amorphous Si3N4 terminated with 4.3 F atoms and 4.3 NH groups per nm², etch step (*N)2(*NH)SiF + H2O(g) → (*N)(*NH)SiF(OH) + *NH (H2O breaking the Si-N back bond (to *N)), cleavage of the 1.84 Å bond of the Si initially coordinated by F at 1.59 Å and N at 1.69, 1.80 and 1.84 Å, cell area 1.16 nm²; RPBE//r2SCAN+rVV10 (remark: not checked against measurements; its edge-sharing tetrahedra may be unusually reactive; one patch of a glass that a learned potential made; one site of one small amorphous model; the surface is metastable, as it has a lower form); reaction energy ΔEr (product relative to isolated reactants) -1.36 eV
gas-phase dissociative electron attachment e⁻ + ScCl2(OSiMe3) → ScCl(OSiMe3)⁻ + Cl; B2GP-PLYP-D3(BJ)//ωB97X-D3(BJ) (remark: not checked against measurements); thermochemical threshold at 0 K 4.15 eV
hydrogenated amorphous silicon carbide (SiC:H) with 42% H (modelled as Si40C44H60), reaction Si-C + H2S → Si-SH + H-C of one molecule with one Si-C bond, at one 1.86 Å bond picked as typical, with the attacked Si bonded to 1 H and 3 C, and the leaving C to 4 Si at angles of 95°, 104° and 109° to the bond; transition-state theory on r2SCAN+rVV10 (remark: not checked against measurements; the glass is a bond-switching model; no tunnelling or back reaction); log10 of the frequency factor in s⁻¹ at 25 °C, zero-point term included 14.6; log₁₀ of the elementary-step rate constant in s⁻¹ once the molecule has reached the bond, at 400 °C -7.1; base-10 logarithm of the per-bond reaction rate in s⁻¹ under equilibrium with the gas phase (p = 1 bar, T = 400 °C) -19.6; log10 of the frequency factor in s⁻¹ at 400 °C, zero-point term included 13.6; log₁₀ of the elementary-step rate constant in s⁻¹ once the molecule has reached the bond, at 900 °C 1.5; base-10 logarithm of the per-bond reaction rate in s⁻¹ under equilibrium with the gas phase (p = 1 bar, T = 900 °C) -9.0
Nb adatom on α-Al2O3(0001)–OH with 15.3 bridging OH/nm², single-adatom limit, before reaction with the surface; r2SCAN+rVV10 (remark: this method missed its lab check; rests on an intact structure that is metastable against reacting with the surface); adatom binding energy Eb, free-atom reference (positive = bound) 1.46 eV
reaction Ru(PhEt)(chd)* → Ru(chd)* + PhEt* on Ru(0001) precovered with 3.8 NH per nm², 1.59 nm² cell, PhEt: ethylbenzene, chd: 1,3-cyclohexadiene; rev-vdW-DF2 (remark: this method missed its lab check on clean surfaces' barriers); forward activation barrier from the adsorbed reactant 1.15 eV
elementary step CC(O)CHC(O)O* + * → OC(O)CHCO* + C* on Rh(100); RPBE//rev-vdW-DF2 (remark: not checked against measurements); reaction energy with each species adsorbed separately -0.64 eV
amorphous In-Ga-O with In:Ga = 1:2, In atom (bonded to 6 O; to 5 O without the defect; 3.27 Å from the defect) at an O vacancy holding one H (charge -1; as H on metal; the missing O was bonded to 1 In and 2 Ga; nearest metals Ga at 1.5 Å, In at 1.6 Å, Ga at 2.3 Å, Ga at 3.3 Å and In at 3.4 Å); LAK on r2SCAN geometries (remark: such values missed their lab check, which had only other elements; a learned potential made the glass; metals trap two of the electrons, and in HSE06 such forms are almost never as stable as charge +1); C_Q (e²qQ/h) of ¹¹⁵In -379 MHz
gallium nitride, S-Mn pair (S_{N}–Mn_{Ga}), charge 0, spin 5/2, about Cs symmetry, nucleus: Ga with 4 N at 1.91 to 1.97 Å, 3.3 Å from the atom with the most spin; r2SCAN on HSE06 geometries; ⁶⁹Ga quadrupolar coupling constant CQ -12.4 MHz; local spin population from Voronoi analysis 0.009 electrons
shorted FeCAP made of (001)-oriented Pca21 HfO2 and (111)-oriented, titanium-terminated TiN electrodes, tFE = 8 cation layers, B1-TiN strained to the FE lattice, abrupt monodomain model, P vs. cubic fluorite; PBEsol with a finer k-mesh on r2SCAN+rVV10 geometries (remark: the same calculation in r2SCAN+rVV10 missed its lab check; includes any change in the interface's bonding); change in electron Schottky barrier height on polarization reversal (P away from minus toward the electrode) -0.14 eV
the reaction AlH(CH3)2I* + Cu* → Al(CH3)2I* + CuH* on Al/Cu-terminated θ-CuAl2(101); rev-vdW-DF2 (remark: this method missed its lab check; a bond is so stretched that an adsorbate may be little more than its pieces; further bonds break past the saddle); activation barrier from reactants adsorbed at infinite separation 0.45 eV
silicon carbide (F-43m, #216), [111] compression with full transverse and shear relaxation; r2SCAN; elastic strain energy per atom under a compressive strain of 24% 1250.4 meV atom⁻¹; elastic strain energy per atom under a compressive strain of 26% 1447.3 meV atom⁻¹; elastic strain energy per atom under a compressive strain of 28% 1635.7 meV atom⁻¹
H⁺ release from [La(C6H5O2)(H2O)8]²⁺ yielding [La(C6H4O2)(H2O)7]⁺ + H2O in water, ligand, in any protonation state: catecholate; r2SCAN-D4/SMD//B3LYP-D4 with no outer waters and a literature proton hydration energy (remark: the same calculation in ωB97M-V/SMD missed its lab check; the method's mean absolute error on like measurements is 4.0 log units); acid dissociation constant (pKa) at 25 °C 5.4
reaction Ti(N(CH3)2)2Cl2* → Ti(N(CH3)2)Cl2* + N(CH3)2* on Al-terminated γ-TiAl(110) precovered with 17.5 Al per nm², A = 1.37 nm²; harmonic transition-state theory on optB88-vdW//rev-vdW-DF2 (remark: the same calculation in rev-vdW-DF2 missed its lab check on clean surfaces' barriers; may be too fast, as any rise to the separated fragments isn't counted); log10 of the forward rate constant in s⁻¹ at 200 °C 9.9; log10 of the forward rate constant in s⁻¹ at 300 °C 10.6; log10 of the forward rate constant in s⁻¹ at 400 °C 11.1; base-10 logarithm of the reactive sticking coefficient at 300 °C 0.0
zinc-blende GaAs (F-43m), Sn on Ga's site next to a vacancy of Ga, net spin 1 μB at charge -1 and 0 μB at charge -2; HISS (remark: from an extrapolated curve; such barriers missed their lab check, and real ones can be far lower); classical electron trapping barrier from configuration-coordinate potential energy curves, defect charge -1 before capture 0.29 eV
initially bare W(110), then modified (added O: 14.2 per nm²), recoil ejection of O from the surface, kick along the outward normal to the O atom, which has 3 O-W bonds to the surface and is outermost, 0.85 nm² cell at 0 K, one trajectory after a recoil of 7.217 eV; r2SCAN molecular dynamics; elevation of O relative to its starting height at an elapsed time of 6.04 fs 0.53 Å; elevation of O relative to its starting height at an elapsed time of 13.99 fs 1.05 Å; elevation of O relative to its starting height at an elapsed time of 26.02 fs 1.57 Å; elevation of O relative to its starting height at an elapsed time of 43.04 fs 2.07 Å; elevation of O relative to its starting height at an elapsed time of 64.04 fs 2.54 Å
pristine Co(0001), surface Co atom (bonded to 9 Co, and to Ta of the adsorbate; 0.1 Å below the adsorbate-free surface's top heavy atom) beside intact adsorbed TaCl5, θ = 1.19 nm⁻²; PBEsol ΔSCF on r2SCAN+rVV10 geometries (remark: its lab check passed, but had no case like this; about the mean of a spin-split line); Co 2p3/2 CLS relative to the substrate component -0.01 eV
a-SiOₓ (x = 1.5, Si44O66 model), reaction Si-Si + HCl → Si-Cl + H-Si of one molecule with one Si-Si bond, lowest value found among bonds of this type; PBE0-D3(BJ) on r2SCAN+rVV10 geometries (remark: barely checked against measurements; the glass is a bond-switching model; probably about 0.2 eV too low, to judge by coupled cluster on molecules); E(TS) − E(free molecule) − E(empty glass) 0.86 eV
amorphous Ga2O3, Ga atom (neighbours O at 1.84, 1.88, 1.92 and 1.99 Å; nearest metal Ga at 2.72 Å; 1.82 Å from the defect) at an O vacancy with one H 2.5 Å away (charge 0; as H on metal; the missing O was bonded to 3 Ga; the metals nearest to the vacant site are Ga at 1.8 Å, Ga at 1.8 Å, Ga at 2.5 Å, Ga at 3.1 Å and Ga at 3.4 Å); r2SCAN (remark: not checked against measurements; a learned potential made the glass; this method's Ga and In couplings were 30 to 70% too small in two measured radicals; the isotropic part lacks core polarization; this form is never the stable one in HSE06); ⁶⁹Ga Fermi-contact hyperfine constant 368 MHz; ⁶⁹Ga principal HFCC (smallest in magnitude) 345 MHz; ⁶⁹Ga hyperfine tensor eigenvalue of second-largest magnitude 347 MHz; largest-magnitude principal value of the ⁶⁹Ga hyperfine tensor 413 MHz
amorphous In-Zn-O with In:Zn = 1:2, Zn atom (bonded to 5 O at 1.97 to 2.35 Å), non-defective cell, melt-quench realization 3; r2SCAN (remark: such values missed their lab check; a learned potential made the glass); ⁶⁷Zn C_Q 25.1 MHz; quadrupolar asymmetry 0.57
amorphous 1:3:6 indium-gallium-zinc oxide, Zn atom (bonded to 4 O; 3.70 Å from the defect) at interstitial H (charge +1; as a hydroxyl; nearest metals Ga at 2.5 Å, Zn at 2.6 Å, In at 3.0 Å, Zn at 3.0 Å and Zn at 3.1 Å); LAK on r2SCAN geometries (remark: such values missed their lab check; a learned potential made the glass); ⁶⁷Zn C_Q 16.9 MHz
a single P adatom on bare InAs(110); rev-vdW-DF2 (remark: the same calculation in r2SCAN+rVV10 missed its lab check on barriers; the adatom is metastable, as it's lower once it enters or rearranges the surface; it may sink or react before it hops); surface migration energy by the hopping mechanism, second easiest direction 1.068 eV
2×1-reconstructed Si(100) slab with both atoms of every dimer singly H-terminated, C atom (in C4H10O2Sb; bonded to 3 H and C; one of 2 alike) of the adsorbed product of the step Si-H* + Sb(OEt)3 → Si-Sb(OEt)2* + EtOH, θ = 0.85 nm⁻²; r2SCAN ΔSCF on r2SCAN+rVV10 geometries (remark: not checked against measurements; the product may have lower forms); initial-state part of the C 1s shift (relative to C bonded to 3 H and C in gaseous Sb(OEt)3) 0.19 eV
gaseous Zr(NHtBu)(OMe)3, name: (tert-butylamido)trimethoxozirconium; binary-encounter-Bethe (BEB) theory on G0W0 levels//ωB97X-D3(BJ) (remark: not checked against measurements); total electron-impact ionization cross section at 70 eV 34.3 Å²; total electron-impact ionization cross section at 100 eV 33.7 Å²; total electron-impact ionization cross section at 200 eV 27.1 Å²; total electron-impact ionization cross section at 500 eV 16.1 Å²; total electron-impact ionization cross section at 1000 eV 9.79 Å²
La,V co-doped antipolar orthorhombic Pbca ZrO2 with 6.25% La and 6.25% V on the cation sites, no applied stress, one SQS realization with cell contents Zr28La2V2O64; r2SCAN (remark: not checked against measurements); calculated bandgap energy (counting any defect levels) 1.96 eV